Simulation summary

Task: estimate the r²SCAN result for an O atom (bonded to 3 In and 1 Zn; 3.48 Å from the defect) at interstitial H (charge -1; as a hydroxyl; nearest metals Zn at 2.3 Å, Ga at 2.3 Å, In at 2.6 Å, Ga at 2.7 Å and Ga at 3.2 Å) in InGaZnO4 in the amorphous state (remark: such values missed their lab check; a learned potential made the glass; it may ionize in a larger cell; metals trap two of the electrons, and in HSE06 such forms are almost never as stable as charge +1; includes a lasting rearrangement of the glass; the sign means little, as η is near 1).
Answer: ¹⁷O quadrupole coupling constant (C_Q) -2.66 MHz and EFG tensor asymmetry 0.95